| Compound | Space group | Functional | Remark | Result |
|---|---|---|---|---|
| CrIrPd<sub>6</sub> | P4/mmm, #123 | DFT-PBEsol | doubtful | volume 14.3 Å³ per atom |
| orthorhombic SrZnGeSe4 | No. 40 | DFT-HSE06 | - | calculated band gap 2.46 eV |
| Rb<sub>2</sub>FeSe<sub>2</sub> | Ibam, #72 | DFT-r2SCAN | - | bulk modulus 23 GPa |
| NaInSe<sub>2</sub> | I-42d, #122 | DFT-r2SCAN | - | calculated smallest direct gap 1.964 eV |